Calculated properties

PBE0-D3(BJ)/SMD//B3LYP-D4 run on the aqueous cleavage of the Si-N bond of SiF3-NHSiH3 (a cluster model of silicon nitride) by HF, 6 further explicit waters, etchant at 1 mol/L, associative path (remark: this method missed its lab check; ωB97M-V's Si-N barriers are far below those from measured etch rates) finished: Gibbs energy barrier at 25 °C (largest rise from the reactants or any minimum reached first) = 37.0 kJ/mol, log10 of the Eyring rate per bond in s⁻¹ (25 °C, 1 mol/L of etchant) = 6.3
LC-ωPBE-D3(BJ)/SMD//B3LYP-D4 run on H₂O₂-mediated cleavage of the Si-N bond of the silicon nitride cluster model Si(NHSiH₃)₂(OH)-NHSiH₃ in water, the O-O bond of H₂O₂ staying intact, 3 additional explicit water molecules, 1 M etchant, associative mechanism (remark: this method missed its lab check; ωB97M-V's Si-N barriers are far below those from measured etch rates) finished: Gibbs energy barrier at 25 °C (largest rise from the reactants or any minimum reached first) = 96.6 kJ/mol, log10 of the Eyring rate per bond in s⁻¹ (25 °C, 1 mol/L of etchant) = -4.1
ωB97M-V/SMD//B3LYP-D4 run on acidic Si–O hydrolysis (cluster: Si(CH₃)(OH)₂-OSiH₃, model for: low-k SiCOH, etchant: aq. H₃O⁺), no further explicit waters, etchant at 1 mol/L, associative path (remark: this method missed its lab check; with so few waters the barrier may be far off) finished: Gibbs energy barrier at 25 °C (largest rise from the reactants or any minimum reached first) = 69.5 kJ/mol, log10 of the Eyring rate per bond in s⁻¹ (25 °C, 1 mol/L of etchant) = 0.6, log10 of the second-order Eyring rate constant per bond in L mol⁻¹ s⁻¹ (25 °C, dilute limit) = 1.9
LC-ωPBE-D3(BJ)/SMD//B3LYP-D4 run on titanium silicate model compound SiF₃-OTi(OH)₃ undergoing Si–O cleavage by HF combined with H₃O⁺ in aqueous medium, microsolvated by 3 additional H2O, c(preassociated etchant) = 1 mol/L, associative path (remark: this method missed its lab check; the metal has fewer neighbors than in many solids, so may react far more easily than its film; the metal may hold too few waters; forms with a further bridge, which can be much lower, were left out) finished: Gibbs energy barrier at 25 °C (largest rise from the reactants or any minimum reached first, even off the path) = 34.6 kJ/mol, log10 of the Eyring rate per bond in s⁻¹ (25 °C, 1 mol/L of preassociated etchant) = 6.7
ωB97M-V/SMD//B3LYP-D4 run on aqueous Si-N scission with H₂F₃⁻ as the etching species (Si(CH₃)(NH₂)₂-NHSiH₃ cluster for SiCN), plus 3 explicit H2O, etchant conc. 1 M, proceeding associatively on a path other than the lowest found (remark: this method missed its lab check; rough, as a constrained structure stands in for a saddle; ωB97M-V's Si-N barriers are far below those from measured etch rates) finished: Gibbs energy barrier at 25 °C (largest rise from the reactants or any minimum reached first) = 43.2 kJ/mol
PBE0-D3(BJ)/SMD//B3LYP-D4 run on the aqueous cleavage of the Ti-O bond of Ti(OH)3-OTi(OH)3 (a cluster model of TiO2) by H3PO4, 1 further explicit water, etchant at 1 mol/L, an alternative to the lowest path found, a path on which the metal first binds the new group (remark: this method missed its lab check; the metal has fewer neighbors than in many solids, so may react far more easily than its film; the metal may hold too few waters; ωB97M-V's barriers on metals are below measured ones; forms with a further bridge, which can be much lower, were left out) finished: Gibbs energy barrier at 25 °C (largest rise from the reactants or any minimum reached first) = 45.4 kJ/mol
LC-ωPBE-D3(BJ)/SMD//B3LYP-D4 run on Sc–N bond cleavage in ScCl₂(H₂O)-NHSc(OH)₂(H₂O) (a cluster model of ScN) by HF together with H₃O⁺ in aqueous solution, 3 additional explicit water molecules, 1 M preassociated etchant, incoming ligand binds to the metal first (remark: this method missed its lab check; a structure keeps a stray imaginary mode; rough, as its top isn't a saddle; the metal has fewer neighbors than in many solids, so may react far more easily than its film; the metal may hold too few waters; ωB97M-V's barriers on metals are below measured ones; forms with a further bridge, which can be much lower, were left out) finished: Gibbs energy barrier at 25 °C (largest rise from the reactants or any minimum reached first) = 72.1 kJ/mol, log10 of the Eyring rate per bond in s⁻¹ (25 °C, 1 mol/L of preassociated etchant) = 0.2
ωB97M-V/SMD//B3LYP-D4 run on oxidation of SiF₃-Si(GeH₃)₃ (a cluster analogue of SiGe) at its Si-Si linkage by H₂O₂ in aqueous media, 3 additional explicit water molecules, 1 M etchant, stepwise oxidation (remark: this method missed its lab check) finished: Gibbs energy barrier at 25 °C (largest rise from the reactants or any minimum reached first) = 67.7 kJ/mol, log10 of the Eyring rate per bond in s⁻¹ (25 °C, 1 mol/L of etchant) = 0.9, log10 of the second-order Eyring rate constant per bond in L mol⁻¹ s⁻¹ (25 °C, dilute limit) = 0.9
r2SCAN-D4/SMD//B3LYP-D4 run on the aqueous cleavage of the Sc-N bond of ScCl2(H2O)-NHSc(OH)2(H2O) (a cluster model of ScN) by H3PO4, 3 further explicit waters, etchant at 1 mol/L, an alternative to the lowest path found, a path on which the metal first binds the new group (remark: this method missed its lab check; the metal has fewer neighbors than in many solids, so may react far more easily than its film; the metal may hold too few waters; ωB97M-V's barriers on metals are below measured ones; forms with a further bridge, which can be much lower, were left out) finished: Gibbs energy barrier at 25 °C (largest rise from the reactants or any minimum reached first) = 69.1 kJ/mol
ωB97M-V/C-PCM//B3LYP-D4 run on cleavage of the Ti-N linkage between Ti(NH₂)₃ and NHTi(NH₂)₃ by HCl in aqueous solution (cluster model of a nitrogen-rich Ti nitride), reactants plus 3 explicit H2O, preformed etchant complex conc. 1 M, direct non-adduct route (remark: this method missed its lab check; the metal has fewer neighbors than in many solids, so may react far more easily than its film; the metal may hold too few waters; ωB97M-V's barriers on metals are below measured ones; forms with a further bridge, which can be much lower, were left out) finished: Gibbs energy barrier at 25 °C (largest rise from the reactants or any minimum reached first) = 67.9 kJ/mol, log10 of the Eyring rate per bond in s⁻¹ (25 °C, 1 mol/L of preassociated etchant) = 0.9
ωB97M-V/C-PCM//B3LYP-D4 run on wet-etch step in which HCl(aq) cleaves the Ga-O bond of Ga(OH)₂(H₂O)-OIn(OH)₂(H₂O) (a cluster standing in for IGZO, ITO or another oxide of In, Ga, Zn or Sn), 3 additional explicit water molecules, 1 M preassociated etchant, incoming ligand binds to the metal first (remark: this method missed its lab check; the metal has fewer neighbors than in many solids, so may react far more easily than its film; the metal may hold too few waters; ωB97M-V's barriers on metals are below measured ones; forms with a further bridge, which can be much lower, were left out) finished: Gibbs energy barrier at 25 °C (largest rise from the reactants or any minimum reached first) = 29.5 kJ/mol, log10 of the Eyring rate per bond in s⁻¹ (25 °C, 1 mol/L of preassociated etchant) = 7.6
r2SCAN-D4/SMD//B3LYP-D4 run on F⁻-induced Si–O bond scission in the SiO₂ model cluster Si(OH)₂F-OSiH₃ in water, 6 additional explicit water molecules, 1 M etchant, associative mechanism (remark: this method missed its lab check) finished: Gibbs energy barrier at 25 °C (largest rise from the reactants or any minimum reached first) = 51.7 kJ/mol, log10 of the Eyring rate per bond in s⁻¹ (25 °C, 1 mol/L of etchant) = 3.7
DLPNO-CCSD(T)/CBS//B3LYP-D4 plus ωB97M-V/SMD solvation run on F⁻-induced Si–O bond scission in the SiO₂ model cluster Si(OSiH₃)(OH)₂-OSiH₃ in water, 2 additional explicit water molecules, 1 M etchant, associative mechanism (remark: this method missed its lab check) finished: Gibbs energy barrier at 25 °C (largest rise from the reactants or any minimum reached first) = 54.0 kJ/mol, log10 of the Eyring rate per bond in s⁻¹ (25 °C, 1 mol/L of etchant) = 3.3
ωB97M-V/C-PCM//B3LYP-D4 run on Si-Si bond cleavage in Si(SiH₃)(OH)₂-SiH₃ (a cluster model of silicon) by HF₂⁻ in aqueous solution, 4 additional explicit water molecules, 1 M etchant, associative mechanism (remark: this method missed its lab check) finished: Gibbs energy barrier at 25 °C (largest rise from the reactants or any minimum reached first) = 42.7 kJ/mol, log10 of the Eyring rate per bond in s⁻¹ (25 °C, 1 mol/L of etchant) = 5.3
ωB97M-V/SMD//B3LYP-D4 run on aqueous-phase rupture of the Si–N linkage in Si(CH₃)(NH₂)₂-NHSiH₃, a cluster mimicking SiCN, by HF₂⁻ in the presence of NH₄⁺, associative alternative to the most favorable pathway found, 1 M etchant as a preformed complex, 3 added explicit waters (remark: this method missed its lab check; ωB97M-V's Si-N barriers are far below those from measured etch rates) finished: Gibbs energy barrier at 25 °C (largest rise from the reactants or any minimum reached first) = 54.5 kJ/mol
ωB97M-V/C-PCM//B3LYP-D4 run on Si-Si bond cleavage in SiH₂(SiH₃)-SiH₃ (a cluster model of silicon) by HF₂⁻ in aqueous solution, 6 additional explicit water molecules, 1 M etchant, associative mechanism (remark: this method missed its lab check; rough, as its top isn't a saddle) finished: Gibbs energy barrier at 25 °C (largest rise from the reactants or any minimum reached first) = 112.4 kJ/mol, log10 of the Eyring rate per bond in s⁻¹ (25 °C, 1 mol/L of etchant) = -6.9
r2SCAN-D4/SMD//B3LYP-D4 run on Si-O bond breaking by H₂PO₄⁻ in the water-solvated Si(CH₃)₂(OH)-OSi(OH)₃ cluster model of a low-permittivity organosilicate, 3 additional explicit water molecules, 1 M etchant, associative mechanism (remark: this method missed its lab check; a lower path may exist) finished: Gibbs energy barrier at 25 °C (largest rise from the reactants or any minimum reached first) = 103.0 kJ/mol, log10 of the Eyring rate per bond in s⁻¹ (25 °C, 1 mol/L of etchant) = -5.2
LC-ωPBE-D3(BJ)/SMD//B3LYP-D4 run on Si–Si bond oxidation in SiH₂(SiH₃)-SiH₃ (Si cluster model) by aqueous HO₂⁻, without extra explicit H₂O, c(etchant) = 1 mol/L, stepwise oxidation route (remark: this method missed its lab check; with so few waters the barrier may be far off) finished: Gibbs energy barrier at 25 °C (largest rise from the reactants or any minimum reached first) = 45.4 kJ/mol, log10 of the Eyring rate per bond in s⁻¹ (25 °C, 1 mol/L of etchant) = 4.8
LC-ωPBE-D3(BJ)/SMD//B3LYP-D4 run on the aqueous cleavage of the Si-C bond of Si(OSiH3)(OH)2-CH3 (a cluster model of a low-k organosilicate) by two HF, 3 further explicit waters, etchant at 1 mol/L, its parts already together, associative path (remark: this method missed its lab check) finished: Gibbs energy barrier at 25 °C (largest rise from the reactants or any minimum reached first) = 172.9 kJ/mol, log10 of the Eyring rate per bond in s⁻¹ (25 °C, 1 mol/L of preassociated etchant) = -17.5
PBE0-D3(BJ)/SMD//B3LYP-D4 run on the aqueous cleavage of the Si-N bond of Si(NHSiH3)2(OH)-NHSiH3 (a cluster model of silicon nitride) by F⁻ with NH4⁺, 3 further explicit waters, etchant at 1 mol/L, its parts already together, an alternative to the lowest path found, associative path (remark: this method missed its lab check; ωB97M-V's Si-N barriers are far below those from measured etch rates) finished: Gibbs energy barrier at 25 °C (largest rise from the reactants or any minimum reached first) = 49.0 kJ/mol
LC-ωPBE-D3(BJ)/SMD//B3LYP-D4 run on aqueous-phase rupture of the Si–Ge linkage in Si(GeH₃)₃-GeH₃, a cluster mimicking SiGe, by HF₂⁻ in the presence of NH₄⁺, reactants plus 3 explicit H2O, preformed etchant complex conc. 1 M, direct non-adduct route (remark: this method missed its lab check; ωB97M-V's barriers for Ge and SiGe are far above those from measured etch rates) finished: Gibbs energy barrier at 25 °C (largest rise from the reactants or any minimum reached first) = 130.9 kJ/mol, log10 of the Eyring rate per bond in s⁻¹ (25 °C, 1 mol/L of preassociated etchant) = -10.1
LC-ωPBE-D3(BJ)/SMD//B3LYP-D4 run on acidic Si-O hydrolysis of Si(OH)₃-OTi(OH)₃ (Ti silicate cluster) with H₃O⁺(aq), 3 additional explicit water molecules, 1 M etchant, associative mechanism (remark: this method missed its lab check; the metal has fewer neighbors than in many solids, so may react far more easily than its film; the metal may hold too few waters; forms with a further bridge, which can be much lower, were left out) finished: Gibbs energy barrier at 25 °C (largest rise from the reactants or any minimum reached first) = 51.3 kJ/mol, log10 of the Eyring rate per bond in s⁻¹ (25 °C, 1 mol/L of etchant) = 3.8
ωB97M-V/C-PCM//B3LYP-D4 run on Si–O bond cleavage by aqueous H₂F₃⁻ at Si(OH)₂-O in the Si(OH)₂O(SiH₂O)₂ ring (a cluster model of strained SiO₂), 3 additional explicit water molecules, 1 M etchant, associative mechanism (remark: this method missed its lab check) finished: Gibbs energy barrier at 25 °C (largest rise from the reactants or any minimum reached first) = 61.7 kJ/mol, log10 of the Eyring rate per bond in s⁻¹ (25 °C, 1 mol/L of etchant) = 2.0
ωB97M-V/SMD//B3LYP-D4 run on wet-etch step in which HCl(aq) cleaves the Ga-O bond of Ga(OH)₂(H₂O)-OZn(OH)(H₂O)₂ (a cluster standing in for IGZO, ITO or another oxide of In, Ga, Zn or Sn), 3 additional explicit water molecules, 1 M preassociated etchant, incoming ligand binds to the metal first (remark: this method missed its lab check; the metal has fewer neighbors than in many solids, so may react far more easily than its film; the metal may hold too few waters; ωB97M-V's barriers on metals are below measured ones; forms with a further bridge, which can be much lower, were left out) finished: Gibbs energy barrier at 25 °C (largest rise from the reactants or any minimum reached first) = 51.7 kJ/mol, log10 of the Eyring rate per bond in s⁻¹ (25 °C, 1 mol/L of preassociated etchant) = 3.7
ωB97M-V/SMD//B3LYP-D4 run on aqueous cleavage of the Si-N bond of Si(OPO(OH)2)(OH)2-NHSiH3 (a cluster model of nitride in phosphoric acid) by HF with HCl, microsolvated by 3 additional H2O, c(preassociated etchant) = 1 mol/L, associative path (remark: this method missed its lab check; ωB97M-V's Si-N barriers are far below those from measured etch rates) finished: Gibbs energy barrier at 25 °C (largest rise from the reactants or any minimum reached first) = 19.2 kJ/mol, log10 of the Eyring rate per bond in s⁻¹ (25 °C, 1 mol/L of preassociated etchant) = 9.4
ωB97M-V/C-PCM//B3LYP-D4 run on aqueous cleavage of the Si-C bond of Si(OH)2-CH2 in the ring Si(OH)2CH2(SiH2CH2) (a cluster model of SiC or SiCO) by F⁻, 3 additional explicit water molecules, 1 M etchant, associative mechanism (remark: this method missed its lab check) finished: Gibbs energy barrier at 25 °C (largest rise from the reactants or any minimum reached first) = 64.1 kJ/mol, log10 of the Eyring rate per bond in s⁻¹ (25 °C, 1 mol/L of etchant) = 1.6
r2SCAN-D4/SMD//B3LYP-D4 run on F⁻ attack, with NH₄⁺, on the Si-Si bond of SiH₂-Si in water, at an edge site of a ten-atom Si cluster capped with H that models a Si(100) surface, microsolvated by 3 additional H2O, c(preassociated etchant) = 1 mol/L, associative path (remark: this method missed its lab check) finished: Gibbs energy barrier at 25 °C (largest rise from the reactants or any minimum reached first) = 99.2 kJ/mol, log10 of the Eyring rate per bond in s⁻¹ (25 °C, 1 mol/L of preassociated etchant) = -4.6
ωB97M-V/SMD//B3LYP-D4 run on the aqueous cleavage of the Si-Si bond of SiF3-SiH2CH3 (a cluster model of carbon-doped silicon) by F⁻, 3 further explicit waters, etchant at 1 mol/L, associative path (remark: this method missed its lab check) finished: Gibbs energy barrier at 25 °C (largest rise from the reactants or any minimum reached first) = 99.8 kJ/mol, log10 of the Eyring rate per bond in s⁻¹ (25 °C, 1 mol/L of etchant) = -4.7, log10 of the second-order Eyring rate constant per bond in L mol⁻¹ s⁻¹ (25 °C, dilute limit) = -1.7
DLPNO-CCSD(T)/CBS//B3LYP-D4 plus ωB97M-V/SMD solvation run on aqueous SiH₂(SiH₃)-H + NH₂O⁻ reaction (Si-H cleavage, Si cluster model), 3 additional explicit water molecules, 1 M etchant, associative mechanism (remark: this method missed its lab check) finished: Gibbs energy barrier at 25 °C (largest rise from the reactants or any minimum reached first) = 78.0 kJ/mol, log10 of the Eyring rate per bond in s⁻¹ (25 °C, 1 mol/L of etchant) = -0.9
PBE0-D3(BJ)/SMD//B3LYP-D4 run on aqueous-phase hydrolysis of the Al-N linkage by water in the Al(OH)F(H₂O)-NHAl(OH)₂(H₂O) cluster representing AlN, +3 explicit H2O, pure H2O, hydrolysis (remark: this method missed its lab check; the metal has fewer neighbors than in many solids, so may react far more easily than its film; the metal may hold too few waters; ωB97M-V's barriers on metals are below measured ones; forms with a further bridge, which can be much lower, were left out) finished: Gibbs energy barrier at 25 °C (largest rise from the reactants or any minimum reached first) = 48.3 kJ/mol, log10 of the Eyring rate per bond in s⁻¹ (25 °C, in pure water) = 4.3
ωB97M-V/SMD//B3LYP-D4 run on Ge–Sn bond oxidation in GeF₃-SnH₃ (GeSn cluster model) by aqueous H₂O₂, microsolvated by 3 additional H2O, etchant at 1 M, multistep oxidative route, not the lowest identified (remark: this method missed its lab check; rough, as a constrained structure stands in for a saddle) finished: Gibbs energy barrier at 25 °C (largest rise from the reactants or any minimum reached first) = 97.3 kJ/mol
ωB97M-V/SMD//B3LYP-D4 run on the aqueous cleavage of the Si-O bond of Si(OH)2F-OSi(OH)3 (a cluster model of SiO2) by water, 2 further explicit waters, in pure water, an alternative to the lowest path found, associative path (remark: this method missed its lab check) finished: Gibbs energy barrier at 25 °C (largest rise from the reactants or any minimum reached first) = 59.0 kJ/mol